Sc2B3C2 in Cmmm
functional: phonons alone in r2SCAN, at 300 K
mean free path of electrons at 300 K in r2SCAN, with any correction for spin-orbit coupling: 7.1 nm
phonon-limited resistivity at 300 K in r2SCAN, with any correction for spin-orbit coupling: 21.58 μΩ cm